Calculated properties

Compound & Symmetry & Functional & Result \\
\hline
orthorhombic Na$_{5}$CrCl$_{8}$ & No. 65 & r2SCAN+U+rVV10 & nearest-neighbour Cr–Cl distance 2.37 Å; nearest-neighbour Na–Cl distance 2.71 Å \\
Ba2CuS3 & Immm & r2SCAN+rVV10 & wavelength of the dip in R(λ) 720 nm; reflectivity at the dip wavelength 15 % \\
C7H7BF3KO & Pca21 & r2SCAN+rVV10 & B quadrupolar coupling constant C$_{Q}$ (absolute value) 1.80 MHz; highest-frequency B NQR line 0.899 MHz; V$_{zz}$(O) 17.3 ×10²¹ V/m²; O-site field-gradient asymmetry parameter 0.72; O quadrupolar coupling constant C$_{Q}$ (absolute value) 10.7 MHz; highest-frequency O NQR line 2.97 MHz \\
tetragonal SrCu$_{2}$O$_{4}$ & No. 88 & r2SCAN meta-GGA & CBM effective mass 5.30 mₑ \\